Simulation summary

Calculations on Zr$_2$CuGe$_4$(171) (space group #63) with r²SCAN+rVV10 yield a workfunction of 4.46 eV.

With r²SCAN+U, we obtain for AcFeO$_3$(211) (space group #221) a γ$_{surf}$ of 1.39 J m-2.

With r²SCAN+U, we obtain for Pb2MnWO6 (space group Fm-3m) a magnetic moment of 0.00 Bohr magnetons per atom.

Calculations on Zn5Se4S (space group R3m) with r²SCAN yield a lattice thermal conductivity κ$_a$ at 300 K from r2SCAN BTE calculations of 15.73 W/(m·K), a b-axis κ$_l$ at T = 300 K obtained by solving the BTE with the r²SCAN functional of 15.73 W/(m·K), a κ$_L$,c(300 K) from DFT (r2SCAN) + phonon BTE of 13.33 W/(m·K), a mean free path above which phonons carry half of the heat at 300 K (Boltzmann transport, r²SCAN) of 213.2 nm, an isotropic average of the lattice thermal conductivity tensor at 300 K without isotopic disorder (phonon Boltzmann equation, r2SCAN meta-GGA) of 15.56 W/(m·K) and a Γ$_{4ph}$/Γ$_{total}$ of heat-carrying phonons at 300 K (r2SCAN, BTE) of 13.7 %.